We ran HSE06 on Ca2Sn3O8 in C2/m and found that its computed smallest valence-to-conduction band gap at the same k-point is 4.553 eV.
When Cs2PdF3Br in Amm2 (-2.25% biaxial strain in the (001) plane) is calculated with HSE12s, the computed smallest valence-to-conduction band gap at the same k-point is 3.742 eV.